Calculated properties

We ran HSE06 on F_i-Mg_Ga in hexagonal GaN (charge -1, spin 1/2, about Cs symmetry, nucleus: F with 1 Mg at 1.85 Å, part of the defect, 2.18 Å from the atom with the most spin) (remark: in a test radical the isotropic part was over 25% off the all-electron value) and found that its isotropic ¹⁹F hyperfine coupling a is 279 MHz and its axial ¹⁹F hyperfine coupling b (A∥ = a + 2b) is 152 MHz. When F on O's site next to Ge on La's site in hexagonal La2O3 in P-3m1 (charge +1, spin 1/2, on the O site with 6 La at a mean 2.73 Å, about Cs symmetry, nucleus: F with 5 La at 2.54 to 2.91 Å, part of the defect, 3.3 Å from the atom with the most spin) is calculated with HSE06 (remark: this charge is never the stable one; in a test radical the isotropic part was over 25% off the all-electron value), the isotropic ¹⁹F hyperfine coupling a is 36.1 MHz and the axial ¹⁹F hyperfine coupling b (A∥ = a + 2b) is 6.49 MHz.